Calculated properties

[r²SCAN+rVV10] amorphous Hf-Y-Al-Ti-O (cation ratio Hf:Y:Al:Ti = 48:35:11:6) (remark: a learned potential made the glass; this method failed its lab check; its conductivities tend to be low): Allen-Feldman thermal conductivity at 300 K = 0.844 W/(m K), thermal diffusivity at 300 K = 0.340 mm²/s
[r²SCAN+rVV10] amorphous germanium-tellurium-selenium (26 at.% Ge, 50 at.% Te and 24 at.% Se) (remark: a learned potential made the glass; this method failed its lab check; its conductivities tend to be low): Allen-Feldman thermal conductivity at 300 K = 0.125 W/(m K), thermal diffusivity at 300 K = 0.106 mm²/s
[r²SCAN+rVV10] amorphous Si₂₃.₇Y₁₅.₁O₄₃.₄N₁₇.₇ (remark: a learned potential made the glass; this method failed its lab check; its conductivities tend to be low): Allen-Feldman thermal conductivity at 300 K = 0.797 W/(m K), thermal diffusivity at 300 K = 0.374 mm²/s
[r²SCAN+rVV10] amorphous In-Al-Zn-Sn-O (cation ratio In:Al:Zn:Sn = 53:21:16:10) (remark: a learned potential made the glass; this method failed its lab check; its conductivities tend to be low): Allen-Feldman thermal conductivity at 300 K = 0.784 W/(m K), thermal diffusivity at 300 K = 0.311 mm²/s
[r²SCAN+rVV10] amorphous SiC₀.₁₁₁ (density 2.368 g/cm³) (remark: a learned potential made the glass; this method failed its lab check; its conductivities tend to be low): Allen-Feldman thermal conductivity at 300 K = 0.792 W/(m K), thermal diffusivity at 300 K = 0.458 mm²/s
[r²SCAN+rVV10] amorphous Si-La-O (cation ratio Si:La = 60:40) (remark: a learned potential made the glass; this method failed its lab check; its conductivities tend to be low): Allen-Feldman thermal conductivity at 300 K = 0.628 W/(m K), thermal diffusivity at 300 K = 0.316 mm²/s
[r²SCAN+rVV10] amorphous germanium-arsenic-tellurium-selenium (26 at.% Ge, 28 at.% As, 18 at.% Te and 28 at.% Se) (remark: a learned potential made the glass; this method failed its lab check; its conductivities tend to be low): Allen-Feldman thermal conductivity at 300 K = 0.146 W/(m K), thermal diffusivity at 300 K = 0.108 mm²/s
[r²SCAN+rVV10] amorphous HZO (Hf:Zr = 65:35) (remark: a learned potential made the glass; this method failed its lab check; its conductivities tend to be low): Allen-Feldman thermal conductivity at 300 K = 0.874 W/(m K), thermal diffusivity at 300 K = 0.347 mm²/s
[r²SCAN+rVV10] amorphous Ba-doped HfO₂ (10 cation % Ba) (remark: a learned potential made the glass; this method failed its lab check; its conductivities tend to be low): Allen-Feldman thermal conductivity at 300 K = 0.770 W/(m K), thermal diffusivity at 300 K = 0.321 mm²/s
[r²SCAN+rVV10] amorphous Sn74Hf26 oxide (remark: a learned potential made the glass; this method failed its lab check; its conductivities tend to be low): Allen-Feldman thermal conductivity at 300 K = 0.800 W/(m K), thermal diffusivity at 300 K = 0.323 mm²/s
[r²SCAN+rVV10] amorphous tin-germanium-tellurium-selenium (11 at.% Sn, 24 at.% Ge, 27 at.% Te and 38 at.% Se) (remark: a learned potential made the glass; this method failed its lab check; its conductivities tend to be low): Allen-Feldman thermal conductivity at 300 K = 0.142 W/(m K), thermal diffusivity at 300 K = 0.112 mm²/s
[r²SCAN+rVV10] amorphous Si₂₂.₅Ca₂₁.₆O₃₄.₁N₂₁.₈ (remark: a learned potential made the glass; this method failed its lab check; its conductivities tend to be low): Allen-Feldman thermal conductivity at 300 K = 0.914 W/(m K), thermal diffusivity at 300 K = 0.434 mm²/s
[r²SCAN+rVV10] amorphous Si₃₀.₁Al₁₁.₁O₂₂.₃N₃₆.₄ (remark: a learned potential made the glass; this method failed its lab check; its conductivities tend to be low): Allen-Feldman thermal conductivity at 300 K = 1.26 W/(m K), thermal diffusivity at 300 K = 0.610 mm²/s
[r²SCAN+rVV10] amorphous Al₂₃.₃Y₂₀.₆O₃₆.₄N₁₉.₆ (remark: a learned potential made the glass; this method failed its lab check; its conductivities tend to be low): Allen-Feldman thermal conductivity at 300 K = 0.920 W/(m K), thermal diffusivity at 300 K = 0.409 mm²/s
[r²SCAN+rVV10] amorphous Al-Ta-Hf-O (cation ratio Al:Ta:Hf = 46:38:16) (remark: a learned potential made the glass; this method failed its lab check; its conductivities tend to be low): Allen-Feldman thermal conductivity at 300 K = 0.805 W/(m K), thermal diffusivity at 300 K = 0.339 mm²/s
[r²SCAN+rVV10] amorphous Al₃₄.₁Si₉.₆O₂₈.₁N₂₈.₁ (remark: a learned potential made the glass; this method failed its lab check; its conductivities tend to be low): Allen-Feldman thermal conductivity at 300 K = 1.49 W/(m K), thermal diffusivity at 300 K = 0.639 mm²/s
[r²SCAN+rVV10] amorphous B-Ca-O (cation ratio B:Ca = 67:33) (remark: a learned potential made the glass; this method failed its lab check; its conductivities tend to be low): Allen-Feldman thermal conductivity at 300 K = 0.739 W/(m K), thermal diffusivity at 300 K = 0.350 mm²/s
[r²SCAN+rVV10] amorphous Zr₁₇.₅Al₁₁.₅Hf₄.₁Y₄.₁O₅₅.₃N₇.₅ (remark: a learned potential made the glass; this method failed its lab check; its conductivities tend to be low): Allen-Feldman thermal conductivity at 300 K = 0.992 W/(m K), thermal diffusivity at 300 K = 0.401 mm²/s
[r²SCAN+rVV10] an amorphous solid of 58.1% CaO, 27.1% Al2O3, 7.9% SiO2, 6.9% MgO by moles (remark: a learned potential made the glass; this method failed its lab check; its conductivities tend to be low): Allen-Feldman thermal conductivity at 300 K = 1.03 W/(m K), thermal diffusivity at 300 K = 0.466 mm²/s
[r²SCAN+rVV10] amorphous Al-Ti-Mg-O (cation ratio Al:Ti:Mg = 72:19:9) (remark: a learned potential made the glass; this method failed its lab check; its conductivities tend to be low): Allen-Feldman thermal conductivity at 300 K = 1.42 W/(m K), thermal diffusivity at 300 K = 0.562 mm²/s
[r²SCAN+rVV10] amorphous germanium-antimony-tellurium-selenium (27 at.% Ge, 10 at.% Sb, 29 at.% Te and 34 at.% Se) (remark: a learned potential made the glass; this method failed its lab check; its conductivities tend to be low): Allen-Feldman thermal conductivity at 300 K = 0.140 W/(m K), thermal diffusivity at 300 K = 0.112 mm²/s
[r²SCAN+rVV10] amorphous antimony-tellurium-sulfur (5 at.% Sb, 47 at.% Te and 48 at.% S) (remark: a learned potential made the glass; this method failed its lab check; its conductivities tend to be low): Allen-Feldman thermal conductivity at 300 K = 0.147 W/(m K), thermal diffusivity at 300 K = 0.116 mm²/s
[r²SCAN+rVV10] amorphous Ta-Ti-La-Nb-O (cation ratio Ta:Ti:La:Nb = 50:24:15:11) (remark: a learned potential made the glass; this method failed its lab check; its conductivities tend to be low): Allen-Feldman thermal conductivity at 300 K = 0.736 W/(m K), thermal diffusivity at 300 K = 0.325 mm²/s
[r²SCAN+rVV10] amorphous Si₃₉.₄Ca₂.₅O₁₁.₆N₄₆.₅ (remark: a learned potential made the glass; this method failed its lab check; its conductivities tend to be low): Allen-Feldman thermal conductivity at 300 K = 1.29 W/(m K), thermal diffusivity at 300 K = 0.632 mm²/s